DFT results

The point defect F(O) in magnesia (charge +1, no free-carrier scattering, 1e20 defects/cm³) was studied in PBEsol (partly with r2SCAN force constants) + T-matrix and Boltzmann transport (remark: the same calculation in r2SCAN missed its lab check on dopants that give free carriers; the defect's scattering is probably a little low), where its lattice thermal conductivity at 200 K equals 76.8 W/(m K), its lattice thermal conductivity at 400 K equals 36.1 W/(m K) and its lattice thermal conductivity at 600 K equals 22.9 W/(m K).
The point defect As(Si) in elemental silicon (charge +1, no free-carrier scattering, 1e20 defects/cm³) was studied in HSE06 (partly with r2SCAN force constants) + T-matrix and Boltzmann transport (remark: the same calculation in r2SCAN missed its lab check on dopants that give free carriers), where its lattice thermal conductivity at 200 K equals 164 W/(m K), its lattice thermal conductivity at 400 K equals 81.3 W/(m K) and its lattice thermal conductivity at 600 K equals 55.0 W/(m K).
As on Si's site in 4H-SiC [P63mc] (4H polytype, quasi-cubic (k) Si site, charge +1, no free-carrier scattering, 1e20 defects/cm³, averaged over directions) was studied in HSE06 (partly with r2SCAN force constants) + T-matrix and Boltzmann transport (remark: the same calculation in r2SCAN missed its lab check on dopants that give free carriers; the defect's scattering is probably a little low), where its lattice thermal conductivity at 200 K equals 417 W/(m K), its lattice thermal conductivity at 400 K equals 175 W/(m K) and its lattice thermal conductivity at 600 K equals 117 W/(m K).
The point defect Al(In) in IGZO [No. 160] (ordered model, neutral, 1e20 defects/cm³, averaged over directions) was studied in r2SCAN + T-matrix and Boltzmann transport (remark: this method missed its lab check; the real, disordered material conducts heat much less well), where its lattice thermal conductivity at 200 K equals 38.4 W/(m K), its lattice thermal conductivity at 400 K equals 16.3 W/(m K) and its lattice thermal conductivity at 600 K equals 10.4 W/(m K).
Within HSE06 (partly with r2SCAN force constants) + T-matrix and Boltzmann transport, the point defect S(N) in aluminium nitride (charge +1, no free-carrier scattering, 1e20 defects/cm³, averaged over directions) (remark: the same calculation in r2SCAN missed its lab check on dopants that give free carriers; the defect's scattering is probably a little low) is found to have a lattice thermal conductivity at 200 K of 319 W/(m K), a lattice thermal conductivity at 400 K of 141 W/(m K) and a lattice thermal conductivity at 600 K of 94.8 W/(m K).
Within r2SCAN + T-matrix and Boltzmann transport, Sb on Ga's site in zinc-blende GaP [F-43m] (neutral, 1e20 defects/cm³) (remark: this method missed its lab check; its structure depends on the supercell's size) is found to have a lattice thermal conductivity at 200 K of 30.8 W/(m K), a lattice thermal conductivity at 400 K of 19.1 W/(m K) and a lattice thermal conductivity at 600 K of 14.3 W/(m K).
The point defect Si(C) in carbon [No. 227] (neutral, 1e20 defects/cm³) was studied in r2SCAN + T-matrix and Boltzmann transport (remark: this method missed its lab check), where its lattice thermal conductivity at 200 K equals 2000 W/(m K), its lattice thermal conductivity at 400 K equals 682 W/(m K) and its lattice thermal conductivity at 600 K equals 515 W/(m K).
Within HSE06 (partly with r2SCAN force constants) + T-matrix and Boltzmann transport, the point defect P(O) in wurtzite beryllia (neutral, 1 unpaired electron, 1e20 defects/cm³, averaged over directions) (remark: the same calculation in r2SCAN missed its lab check; leaves out scattering by the defect's spin or reorientation; the change in the bonds probably reaches beyond the atoms calculated; from a small supercell, whose images affect the defect strongly) is found to have a lattice thermal conductivity at 200 K of 198 W/(m K), a lattice thermal conductivity at 400 K of 125 W/(m K) and a lattice thermal conductivity at 600 K of 93.3 W/(m K).
Within HSE06 (partly with r2SCAN force constants) + T-matrix and Boltzmann transport, the point defect Hf(Si) in zinc-blende Ge₀.₅Si₀.₅ [No. 216] (ordered model, neutral, 1e20 defects/cm³) (remark: the same calculation in r2SCAN missed its lab check; from a small supercell, whose images affect the defect strongly; the real, disordered material conducts heat much less well) is found to have a lattice thermal conductivity at 200 K of 42.7 W/(m K), a lattice thermal conductivity at 400 K of 26.5 W/(m K) and a lattice thermal conductivity at 600 K of 20.6 W/(m K).
Within HSE06 (partly with r2SCAN force constants) + T-matrix and Boltzmann transport, the point defect Sb(B) in zinc-blende boron nitride (neutral, 1e20 defects/cm³) (remark: the same calculation in r2SCAN missed its lab check; from a small supercell, whose images affect the defect strongly) is found to have a lattice thermal conductivity at 200 K of 314 W/(m K), a lattice thermal conductivity at 400 K of 213 W/(m K) and a lattice thermal conductivity at 600 K of 198 W/(m K).
Si on Zn's site in wurtzite ZnO [P63mc] (charge +2, no free-carrier scattering, 1e20 defects/cm³, averaged over directions) was studied in PBEsol (partly with r2SCAN force constants) + T-matrix and Boltzmann transport (remark: the same calculation in r2SCAN missed its lab check on dopants that give free carriers; the defect's scattering is probably a little low), where its lattice thermal conductivity at 200 K equals 51.2 W/(m K), its lattice thermal conductivity at 400 K equals 24.8 W/(m K) and its lattice thermal conductivity at 600 K equals 15.8 W/(m K).
Within PBEsol (partly with r2SCAN force constants) + T-matrix and Boltzmann transport, the point defect Sc(Hf) in m-hafnium dioxide (charge -1, no free-carrier scattering, 1e20 defects/cm³, averaged over directions) (remark: the same calculation in r2SCAN missed its lab check on dopants that give free carriers; the defect's scattering is probably a little low; the host's anharmonic force constants fit less well than usual) is found to have a lattice thermal conductivity at 200 K of 19.6 W/(m K), a lattice thermal conductivity at 400 K of 9.07 W/(m K) and a lattice thermal conductivity at 600 K of 6.12 W/(m K).
Within PBEsol (partly with r2SCAN force constants) + T-matrix and Boltzmann transport, the point defect As(Al) in α-aluminium oxide (charge -2, As relaxed off the site, no free-carrier scattering, 1e20 defects/cm³, averaged over directions) (remark: the same calculation in r2SCAN missed its lab check on dopants that give free carriers; the defect's scattering is probably a little low) is found to have a lattice thermal conductivity at 200 K of 36.3 W/(m K), a lattice thermal conductivity at 400 K of 18.2 W/(m K) and a lattice thermal conductivity at 600 K of 12.9 W/(m K).
The point defect Be(B) in cubic boron monophosphide (charge -1, no free-carrier scattering, 1e20 defects/cm³) was studied in PBEsol (partly with r2SCAN force constants) + T-matrix and Boltzmann transport (remark: the same calculation in r2SCAN missed its lab check on dopants that give free carriers), where its lattice thermal conductivity at 200 K equals 591 W/(m K), its lattice thermal conductivity at 400 K equals 247 W/(m K) and its lattice thermal conductivity at 600 K equals 161 W/(m K).
Within r2SCAN + T-matrix and Boltzmann transport, the point defect As(Ga) in beta-gallia [No. 12] (octahedral Ga site, charge +2, no free-carrier scattering, 1e20 defects/cm³, averaged over directions) (remark: this method missed its lab check on dopants that give free carriers; the defect's scattering is probably a little low) is found to have a lattice thermal conductivity at 200 K of 27.9 W/(m K), a lattice thermal conductivity at 400 K of 12.6 W/(m K) and a lattice thermal conductivity at 600 K of 8.27 W/(m K).
Within HSE06 (partly with r2SCAN force constants) + T-matrix and Boltzmann transport, the point defect Pt(Si) in β-trisilicon tetranitride (charge -4, Pt relaxed off the site, no free-carrier scattering, 1e20 defects/cm³, averaged over directions) (remark: the same calculation in r2SCAN missed its lab check on dopants that give free carriers; the defect's scattering is probably a little low; this method makes the pure crystal's conductivity far too high) is found to have a lattice thermal conductivity at 200 K of 52.4 W/(m K), a lattice thermal conductivity at 400 K of 37.6 W/(m K) and a lattice thermal conductivity at 600 K of 30.5 W/(m K).